Calculated properties

Calculations on In$_2$GaN$_3$ (I$\bar{4}$m2, #119) with PET-MAD-S 1.6 (machine-learned potential) yield a V/N of 14.1 Å³/atom.

With PBEsol, we obtain for ZrRuGe$_2$Si$_2$ (C2, #5) (remark: doubtful) a mean density of states in a window of roughly ±0.2 eV centred on E$_F$ of 0.234 states/eV per atom.